Calculated properties

compound  space group  system  method  remark  result
α-quartz SiO2  P3221  interstitial N, net spin 0 μB at charge -1 and 1 μB at charge -2, in a metastable form at charge -1  DD-r2SCAN  a lower electronic state was found; one charge is never the lowest (negative U); one vibration describes it poorly; from an extrapolated curve; such values missed their lab check  S (q = -2, from the q = -1 geometry) 160
HfZrO4  Pc  Mg on Hf's site, net spin 0 μB at charge 0 and 1 μB at charge -1  HSE06  the same atoms are lower as another defect; one charge is never the lowest (negative U); one vibration describes it poorly; from an extrapolated curve; such values missed their lab check  S (q = 0, from the q = -1 geometry) 39; S (q = -1, from the q = 0 geometry) 120
monoclinic HfO₂  P2₁/c, No. 14  P_O, at the O site with 4 Hf neighbors (average distance 2.20 Å), spin moment 0 μB in the +5 charge state and 1 μB in the +4 charge state, with the +5 charge state in a metastable structure  HSE06  it has rearranged away from the named sites; one charge is never the lowest (negative U); an unsure charge correction; one vibration describes it poorly; such values missed their lab check  S (q = +5, from the q = +4 geometry) 33; effective mode energy in charge state +5, one-dimensional +5/+4 configuration coordinate 62 meV; S (q = +4, from the q = +5 geometry) 74; effective mode energy in charge state +4, one-dimensional +5/+4 configuration coordinate 30 meV; spectral width of the emission at T = 0 K (e⁻ capture, initial q = +5) 0.39 eV
bixbyite In₂O₃  Ia3̄, No. 206  S_O, total magnetic moment 0 μB for q = +4 and 1 μB for q = +3, metastable configuration at q = +4  HISS  the same atoms are lower as another defect; a lower electronic state was found; one charge is never the lowest (negative U); one vibration describes it poorly; such values missed their lab check  S (q = +4, from the q = +3 geometry) 52; effective mode energy in charge state +4, one-dimensional +4/+3 configuration coordinate 47 meV; effective mode energy in charge state +3, one-dimensional +4/+3 configuration coordinate 27 meV
β-Ga2O3  C2/m  vacancy of O next to interstitial H, on the O site with 3 Ga neighbours at a mean 1.91 Å, net spin 0 μB at charge +3 and 1 μB at charge +2, in a metastable form at charge +3  HISS  it has rearranged away from the named sites; one charge is never the lowest (negative U); the pair isn't bound at some charges; one vibration describes it poorly; such values missed their lab check  S (q = +3, from the q = +2 geometry) 64; effective mode energy in charge state +3, one-dimensional +3/+2 configuration coordinate 29 meV; effective mode energy in charge state +2, one-dimensional +3/+2 configuration coordinate 33 meV
InGaZnO4  P2/m  Sn on Ga's site next to interstitial H, with its cations ordered, net spin 1 μB at charge +1 and 0 μB at charge 0, in a metastable form at charge +1  HISS  one charge is never the lowest (negative U); the pair isn't bound at some charges; one vibration describes it poorly; such values missed their lab check  S (q = +1, from the q = 0 geometry) 48; effective mode energy in charge state +1, one-dimensional +1/0 configuration coordinate 26 meV; S (q = 0, from the q = +1 geometry) 56; effective mode energy in charge state 0, one-dimensional +1/0 configuration coordinate 33 meV
β-Si3N4  P63/m  interstitial Si, net spin 0 μB at charge 0 and 1 μB at charge -1  r2SCAN  the spin is unsure; a lower electronic state was found; one vibration describes it poorly; such values missed their lab check  S (q = 0, from the q = -1 geometry) 32; effective mode energy in charge state 0, one-dimensional 0/-1 configuration coordinate 34 meV; S (q = -1, from the q = 0 geometry) 44; effective mode energy in charge state -1, one-dimensional 0/-1 configuration coordinate 29 meV; emission linewidth at 0 K for hole capture by the -1 charge state 0.42 eV